DFT-PBEsol run on Sr2AgAl (Fm-3m, No. 225) finished: elastic Debye temperature = 200.4 K